Computed values

According to HSE06, K₂PmHoTe₄ (P2/m) (remark: 4f levels left out) has a calculated band gap of 1.86 eV.
According to HSE06, Cs3Ca2CdBr9 (P-3m1) has a calculated band gap of 4.58 eV.
At the r2SCAN level, Sc₆Co₅Al (Immm) shows a calculated band gap of 0.00 eV.
According to HSE06, Ba4InP4 (P42/nmc) has a calculated band gap of 0.00 eV.